According to DFT-HSE06, tetragonal KNa4CuO2Te (P4/mmm) has a computed smallest valence-to-conduction band separation at the same k-point of 2.56 eV, a computed band gap with SOC of 2.24 eV and a computed lowest direct energy gap with spin–orbit effects of 2.30 eV.
At the DFT-r2SCAN level, tetragonal intermetallic V5GaSn2 (I4/mcm) shows a computed smallest valence-to-conduction band separation at the same k-point of 0.20 eV and a computed band gap with SOC of 0.07 eV.
According to DFT-r2SCAN, orthorhombic ordered Rb0.5Li0.5GdS2 (Cmcm) has a computed smallest valence-to-conduction band separation at the same k-point of 2.32 eV.
At the DFT-HSE06 level, monoclinic CoFe(PO4)F (Cc) shows a computed smallest valence-to-conduction band separation at the same k-point of 3.57 eV.
At the DFT-HSE06 level, Mg2RuO4 (P4122) shows a computed smallest valence-to-conduction band separation at the same k-point of 1.14 eV.
According to DFT-HSE06, monoclinic lithium tin sulfide Li2Sn2S3 (C2/m) has a computed smallest valence-to-conduction band separation at the same k-point of 1.22 eV, a computed band gap with SOC of 0.85 eV and a computed lowest direct energy gap with spin–orbit effects of 1.19 eV.
At the DFT-HSE06 level, rhombohedral GeP2S6 (R3) shows a computed smallest valence-to-conduction band separation at the same k-point of 1.98 eV and a computed band gap with SOC of 1.79 eV.
At the DFT-HSE06 level, C10H5FN2 (P-1) shows a computed smallest valence-to-conduction band separation at the same k-point of 3.16 eV and a computed band gap with SOC of 3.09 eV.
According to r2SCAN+rVV10, monoclinic rubidium thallium uranium selenide RbTl2USe4 (P2/m) has a computed smallest valence-to-conduction band separation at the same k-point of 0.59 eV and a computed band gap with SOC of 0.26 eV.
According to DFT-HSE06, MgZnTe2 (I-42d) has a computed smallest valence-to-conduction band separation at the same k-point of 2.79 eV, a computed band gap with SOC of 2.50 eV and a computed lowest direct energy gap with spin–orbit effects of 2.50 eV.
At the DFT-HSE06 level, rhombohedral Ra2AsCl (R-3m) shows a computed smallest valence-to-conduction band separation at the same k-point of 1.79 eV, a computed band gap with SOC of 1.70 eV and a computed lowest direct energy gap with spin–orbit effects of 1.70 eV.
At the DFT-HSE06 level, monoclinic calcium cobalt iridium oxide Ca3CoIrO6 (C2/c) shows a computed smallest valence-to-conduction band separation at the same k-point of 1.71 eV.